Q: What does HSE06 give for a substitutional fluorine impurity at the oxygen site (F_O) in TiSnO4 (Cm, No. 8) (2a position with (x, y, z) = (0.12, 0, 0.78)) (remark: further charges may be stable)?
A: The (+/0) donor level above the valence band is 3.09 eV and the donor ionization energy (+/0) is 0.58 eV.